First-principles data

Q: What does r2SCAN+rVV10 give for Mn on free-standing pristine 1L h-BN under +6% biaxial strain (tensile) (at the transition state for passing through)?
A: The distortion energy of the sheet is 6.35 eV.

Q: What does r2SCAN+rVV10 give for one F atom on free-standing graphene with a divacancy whose 4 rim atoms each carry one H (at the transition state for passing through) (remark: the highest hop lies on one face, not in the crossing)?
A: The strain energy of the sheet is 1.37 eV and the net spin magnetic moment μ_s is 1 Bohr magnetons.

Task: estimate the r2SCAN+rVV10 result for one Fe atom on free-standing monolayer 1H-WS2 with O in place of one S of the upper face (at the transition state for passing through) (remark: the path crosses beside the opening).
Answer: distortion energy of the sheet 3.87 eV